Calculations on an N atom (in C4H13N2Si; bonded to 2 C and Si) of the adsorbed product of the step O-H* + SiH(NMe2)3 → O-SiH(NMe2)2* + HNMe2 on hydroxylated m-ZrO2(-111) slab with 4.5 bridge-bonded OH per nm² of surface (coverage 0.75 per nm²) with PBEsol ΔSCF on r2SCAN+rVV10 geometries (remark: not checked against measurements; the product may have lower forms) yield a core-level N 1s binding-energy shift (relative to N bonded to 2 C and Si in gaseous SiH(NMe2)3) of -0.22 eV. With r2SCAN ΔSCF on r2SCAN+rVV10 geometries, we obtain for an N atom (bonded to O and Si of the surface; accepting an H bond from O) of adsorbed atomic N on amorphous SiO2 with 4.1 OH groups/nm² (coverage 0.69 per nm²) (remark: not checked against measurements; one small patch, and a learned potential made the glass; the surface is metastable, as it has a lower form; a bond of the surface opens; less sure, as electrons probably drifted into a level that the hole pulls down; about the mean of a spin-split line) a core-level N 1s binding-energy shift (relative to N bonded to 3 H in gaseous NH3) of 0.15 eV and a final-state (screening) part of the N 1s shift (relative to N bonded to 3 H in gaseous NH3) of -2.63 eV. Calculations on an N atom (in a molecule with no bond to the surface; bonded to H, N and C; donating an H bond to N) of intact adsorbed benzotriazole on β-Si3N4(0001) with 6.0 NH2 and 6.0 NH per nm² (coverage 0.67 per nm²) with r2SCAN ΔSCF on r2SCAN+rVV10 geometries (remark: not checked against measurements) yield a core-level N 1s binding-energy shift (relative to N bonded to H, C and N in gaseous benzotriazole) of -2.26 eV, an initial-state part of the N 1s shift (relative to N bonded to H, C and N in gaseous benzotriazole) of -1.14 eV and a final-state (screening) part of the N 1s shift (relative to N bonded to H, C and N in gaseous benzotriazole) of -1.12 eV. With r2SCAN ΔSCF on HSE06 geometries, we obtain for an N atom (bonded to 3 Si at 1.66 to 1.93 Å; 3.6 Å from the defect's centre; 4.0 Å into the amorphous Si3N4 from the other interface) at a Si dangling bond (backed by three N) with Sb in place of the Si (charge -2; 6.5 Å into the amorphous Si3N4 from the interface) in a stack of Si3N4 capped with SiO2 (remark: atoms' shifts narrowly missed their lab check; one small model of the interface; the defect has rebonded away from its first site) a core-level N 1s binding-energy shift (relative to the mean line inside the amorphous Si3N4 without the defect) of -2.39 eV. Calculations on an N atom (in C2H6N; bonded to 2 C, and to Ir of the surface) of the adsorbed product of the step Ta(NMe2)5 → Ta(NMe2)4* + NMe2* on pristine iridium (111) substrate (coverage 0.98 per nm²) with RPBE ΔSCF on r2SCAN+rVV10 geometries (remark: not checked against measurements; the product may have lower forms) yield a core-level N 1s binding-energy shift (relative to N bonded to 2 C and Ta in gaseous Ta(NMe2)5, a mean over 5 such atoms, after adding the adsorbate-free surface's work function) of 0.08 eV. With RPBE ΔSCF on r2SCAN+rVV10 geometries, we obtain for an N atom (bonded to 3 F, and to W of the surface) of intact adsorbed NF3 on pristine tungsten (110) substrate (coverage 0.88 per nm²) (remark: not checked against measurements; at best metastable, as a reacted form is lower) a core-level N 1s binding-energy shift (relative to N bonded to 3 F in gaseous NF3, after adding the adsorbate-free surface's work function) of -4.57 eV. With HSE06 ΔSCF on r2SCAN geometries, we obtain for the Y_Al-Be_Al associate in wurtzite aluminium nitride (charge -1, atom: N with 1 Be at 1.74 Å, 2 Al at 1.83 Å and 1 Y at 2.13 Å, 1.7 Å from the defect) (remark: such values missed their lab check) a core-level N 1s binding-energy shift (relative to the perfect crystal) of -1.56 eV. Calculations on an N atom (bonded to 4 Ga at 1.91 to 1.99 Å; 2.3 Å from the defect's centre; 3.6 Å into the GaN from the interface at the N face (000-1) of GaN) at interstitial H (charge -1; 2.3 Å into the GaN from the interface at the N face (000-1) of GaN) in a stack of pseudomorphic Al0.25Ga0.75N on GaN(0001) with r2SCAN ΔSCF on HSE06 geometries (remark: atoms' shifts narrowly missed their lab check; one small model of the interface; the alloy is an ordered stand-in) yield a core-level N 1s binding-energy shift (relative to the mean line inside the GaN without the defect) of -0.60 eV. With PBEsol ΔSCF on r2SCAN+rVV10 geometries, we obtain for an N atom (bonded to H and 2 C, and to Hf of the surface) of intact adsorbed HNMe2 on clean m-HfO2(001) (coverage 0.95 per nm²) (remark: not checked against measurements; the surface is metastable, as it has a lower form) a core-level N 1s binding-energy shift (relative to N bonded to H and 2 C in gaseous HNMe2) of 0.95 eV. Calculations on an N atom (bonded to 2 C and Hf; one of 2 alike) of intact adsorbed HfCp(NMe2)3 on pristine molybdenum (110) substrate (coverage 0.89 per nm²) with r2SCAN ΔSCF on r2SCAN+rVV10 geometries (remark: not checked against measurements; partly dissociated, with a bond stretched by over 18%) yield a core-level N 1s binding-energy shift (relative to N bonded to 2 C and Hf in gaseous HfCp(NMe2)3, a mean over 3 such atoms, after adding the adsorbate-free surface's work function) of -0.34 eV, an initial-state part of the N 1s shift (relative to N bonded to 2 C and Hf in gaseous HfCp(NMe2)3, a mean over 3 such atoms, after adding the adsorbate-free surface's work function) of 1.41 eV and a final-state (screening) part of the N 1s shift (relative to N bonded to 2 C and Hf in gaseous HfCp(NMe2)3, a mean over 3 such atoms, after adding the adsorbate-free surface's work function) of -1.75 eV. With r2SCAN ΔSCF on r2SCAN+rVV10 geometries, we obtain for an N atom (bonded to 2 H and C, and to Al of the surface; donating an H bond to O) of intact adsorbed aniline on hydroxylated α-Al2O3(0001), with 5.1 terminal OH and 5.1 bridging OH per nm² (coverage 0.73 per nm²) (remark: not checked against measurements; at best metastable, as a reacted form is lower; a bond of the surface opens) a core-level N 1s binding-energy shift (relative to N bonded to 2 H and C in gaseous aniline) of 1.29 eV, an initial-state part of the N 1s shift (relative to N bonded to 2 H and C in gaseous aniline) of 2.34 eV and a final-state (screening) part of the N 1s shift (relative to N bonded to 2 H and C in gaseous aniline) of -1.05 eV. With PBEsol ΔSCF on r2SCAN+rVV10 geometries, we obtain for an N atom (in C4H12N2Ti; bonded to 2 C and Ti; one of 2 alike) of the adsorbed product of the step Ti(NMe2)3* → Ti(NMe2)2* + NMe2* (earlier: Ti(NMe2)4 dissociates at its bond to NMe2) on pristine copper (111) substrate (coverage 1.14 per nm²) (remark: not checked against measurements; the product may have lower forms; the hole is probably overscreened in this small cell) a core-level N 1s binding-energy shift (relative to N bonded to 2 C and Ti in gaseous Ti(NMe2)4, after adding the adsorbate-free surface's work function) of 0.15 eV.